First-principles data

[r2SCAN+rVV10] HgZn3O4 (C2): volume = 13.2 A^3/atom
[r2SCAN+rVV10] HgAsO3 (P-31m): volume = 15.6 A^3/atom
[DFT (r2SCAN)] orthorhombic CdBO2F (Cmc2_1, #36): mass per unit volume = 4.35 g/cm³, energy relative to the most stable decomposition products = 75 meV/atom, E_coh = 5.02 eV/atom
[r2SCAN+rVV10 with independent particles and HSE06's gap, where absorption reaches 1 per μm] orthorhombic BeK2Te2 (Ibam, #72) (remark: by direct transitions alone, 0.19 eV above the indirect gap): photon energy at which the absorption coefficient reaches 1 μm⁻¹ = 3.52 eV